At the GGA-PBEsol level, K2WCl6 (space group Fm-3m, #225) shows a mean atomic volume of 25.2 Å3/atom. At the HSE06 hybrid DFT level, a neutral Al vacancy (site 3 of 4) in Al4Se3S (space group P3m1) (32-atom cell) shows a calculated largest spacing between adjacent energy levels near the Fermi level of 1.109 eV and a calculated energy separation between the highest filled and lowest empty states of 0.000 eV.